DFT results

r2SCAN+rVV10 run on BaMg2Bi2 (I4/mmm), (103) surface, ending in Mg over Bi finished: surface energy per unit area = 0.5 J/m2
r2SCAN with HSE06 band edges run on MgCu2O4 (No. 88), O-site F (remark: further charges may be stable) finished: number of unpaired electrons in the +1 charge state = 0.00, number of unpaired electrons in the 0 charge state = 1
r2SCAN with HSE06 band edges run on low-temperature monoclinic bismuth phosphate, O vacancy, Wyckoff 4e, x = 0.41, y = 0.2, z = 0.12 (remark: further charges may be stable) finished: FWHM at 300 K of the luminescence from hole capture by a centre of charge 0 = 0.78 eV
r2SCAN with HSE06 band edges run on Zn2MgS3 (No. 44), Zn-site Li, in the growth regime where the defect forms most readily finished: formation energy with the Fermi level at midgap = 0.01 eV
r2SCAN run on Ga2GeO5 (No. 58), (011) slab, outermost layer O, subsurface GaO2, from the bulk band edges finished: ionization potential = 7.9 eV
HSE06 run on germanium disulfide (No. 122), interstitial H atom finished: (1+/1-) thermodynamic transition level above the valence band edge = 2.30 eV, (1+/1-) thermodynamic transition level below the conduction band edge = 1.40 eV
HSE06 run on Hg2AgBSe4 (No. 82), (102) slab, outermost layer Se, subsurface AgHg2BSe2, from the bulk band edges finished: CBM depth below vacuum = 5.1 eV
r2SCAN+rVV10 with HSE06 band edges run on ZnCdMg2Se4 (No. 121), Cd vacancy finished: number of unpaired electrons in the +2 charge state = 0.00, number of unpaired electrons in the -1 charge state = 1, number of unpaired electrons in the -2 charge state = 0.00